DFT results

crystal	symmetry	system	theory	remark	result
Pt2Cu5Ni	I4/mmm	+2% biaxial strain in the (100) plane, other dimensions held	DFT-r2SCAN	-	average of the two in-plane principal stresses (tension taken as positive) 7.902 GPa
KAsS$_{2}$	P$\bar{3}$m1	-	PET-OMat-S+D3(BJ) (machine-learned potential)	-	bulk modulus 50 GPa
Sc$_{2}$Te$_{3}$	R$\bar{3}$c	-	AM05	doubtful: the gap is so narrow that the bands may be inverted	harmonic average of the effective mass of holes over crystal directions 0.116 m_e
Ge2SnTe2S2	Cm	-	PET-OMAD-S (machine-learned potential)	-	heat of formation -0.18 eV per atom
4H-SiC	-	uniaxial strain ∥ [11$\bar{2}$0]: +0.8%	GFN1-xTB (tight binding)	-	strain energy 0.786 meV/atom; uniaxial stress σ (positive in tension) 2.787 GPa
Rh$_{2}$As$_{2}$SeS	P2$_{1}$	-	DFT (LDA)	doubtful: it includes the strain energy of another functional's geometry	heat of formation -0.68 eV per atom
W$_{4}$Si$_{7}$Ge	Imm2	-	PET-OMAD-S (machine-learned potential)	-	shear modulus (VRH average) 165.1 GPa; Young's modulus (Voigt–Reuss–Hill average) 392.9 GPa; maximum zone-centre vibrational frequency of the computational cell 418.9 cm^-1; ΔE$_{mix}$ vs. I4/mmm WSi$_{2}$ and I4/mmm WGe$_{2}$ 8.609 meV/atom; ν$_{H}$ 0.190; polycrystalline longitudinal sound velocity 6.489 km/s
Pt$_{5}$Sn	P$\bar{6}$2m	-	PET-OMat-S (machine-learned potential)	-	bulk modulus 201 GPa